Computed values

* AlBNP (space group P3m1), +2.4% biaxial strain in the (0001) plane: PW91 energy relative to the unstrained cell 16.58 meV/atom, mean in-plane stress, positive in tension 8.950 GPa
* antifluorite Li2Se (space group Fm-3m), +1% uniaxial strain along [111]: DFT (PBEsol) energy relative to the unstrained cell 0.373 meV/atom, uniaxial stress, positive in tension 0.657 GPa
* AlN, under uniaxial strain of -3% in the [1-100] direction: PET-MAD-S 1.6 (machine-learned potential) energy relative to the unstrained cell 9.603 meV/atom, uniaxial stress, positive in tension -9.889 GPa
* B2AsSb (space group R3m), +4.5% biaxial strain in the (11-20) plane, other dimensions held: DFT (PBEsol) energy relative to the unstrained cell 56.06 meV/atom, mean in-plane stress, positive in tension 11.47 GPa
* AlBPSb (space group No. 156), under uniaxial strain of +0.8% in the [0001] direction: PBEsol+SOC energy relative to the unstrained cell 0.797 meV/atom, uniaxial stress, positive in tension 1.679 GPa
* cubic BN, +3% biaxial (110) strain at constant perpendicular cell length: PET-OMat-S (machine-learned potential) energy relative to the unstrained cell 31.05 meV/atom, mean in-plane stress, positive in tension 26.26 GPa
* ordered ZnS0.5Te0.5 (space group No. 156), +3% biaxial (0001) strain at constant perpendicular cell length: PET-OMat-S (machine-learned potential) energy relative to the unstrained cell 15.79 meV/atom, mean in-plane stress, positive in tension 3.184 GPa
* MgO3Zn2 (space group No. 139), under uniaxial strain of -0.75% in the [001] direction: DFT-LDA energy relative to the unstrained cell 0.379 meV/atom, uniaxial stress, positive in tension -1.565 GPa
* MgO, +2% biaxial (110) strain at constant perpendicular cell length: r2SCAN+rVV10 energy relative to the unstrained cell 8.881 meV/atom, mean in-plane stress, positive in tension 8.174 GPa
* ordered Mg0.5Zn0.5O (space group No. 115), (100)-plane biaxial strain: -2%: CHGNet 0.3.0 (machine-learned potential) energy relative to the unstrained cell 5.100 meV/atom, mean in-plane stress, positive in tension -3.261 GPa
* GeSSeSn (space group No. 160), (0001)-plane biaxial strain: +1.5%: optB88-vdW energy relative to the unstrained cell 2.706 meV/atom, mean in-plane stress, positive in tension 1.183 GPa
* Janus SSeSn, (0001)-plane biaxial strain: +2%: DFT-LDA energy relative to the unstrained cell 6.177 meV/atom, mean in-plane stress, positive in tension 2.052 GPa
* InP, +2% biaxial (110) strain at constant perpendicular cell length: DFT (PBEsol) energy relative to the unstrained cell 9.602 meV/atom, mean in-plane stress, positive in tension 2.900 GPa
* BGaPSb (space group No. 156), under uniaxial strain of -4.5% in the [0001] direction: AM05 energy relative to the unstrained cell 29.43 meV/atom, uniaxial stress, positive in tension -11.14 GPa
* Rb2PtC2 (space group P-3m1), -1.5% biaxial strain in the (0001) plane: DFT (PBEsol) energy relative to the unstrained cell 2.265 meV/atom, mean in-plane stress, positive in tension -0.910 GPa
* Al, (110)-plane biaxial strain: +0.5%: DFT (r2SCAN) (remark: doubtful: the k-mesh, or the interpolation on it, may be too coarse) energy relative to the unstrained cell 0.376 meV/atom, mean in-plane stress, positive in tension 0.888 GPa